First-principles data

## Ag (111)/SrH<sub>2</sub> (001) interface
r2SCAN+rVV10 results
minimum interfacial distance: 1.95 Å
interface dipole barrier: 2.52 eV

## Fm-3m Ag(111) on P2/c ZnWO4(010)
r2SCAN+rVV10 results
minimum interfacial distance: 2.47 Å
interface dipole barrier: 0.170 eV

## MoB<sub>2</sub> (10-14)/K<sub>2</sub>S (111) interface
r2SCAN+rVV10 results
minimum interfacial distance: 1.90 Å
interface dipole barrier: 3.04 eV

## AlB2-type YSi<sub>2</sub> (10-11)/NaRhO<sub>2</sub> (0001) interface
r2SCAN+rVV10 results
minimum interfacial distance: 2.86 Å
interface dipole barrier: 2.20 eV